DFT results

At the binary-encounter-Bethe (BEB) theory on Hartree-Fock orbitals with an ωB97M-V threshold level, gaseous AlS (name: aluminium monosulfide) (remark: not checked against measurements) shows an electron-impact ionization rate coefficient (Maxwellian electrons, kT = 2 eV) of 6.8e-16 m³/s, an electron-impact ionization rate coefficient (Maxwellian electrons, kT = 3 eV) of 4.3e-15 m³/s, an electron-impact ionization rate coefficient (Maxwellian electrons, kT = 5 eV) of 2.1e-14 m³/s and an electron-impact ionization rate coefficient (Maxwellian electrons, kT = 10 eV) of 8.3e-14 m³/s.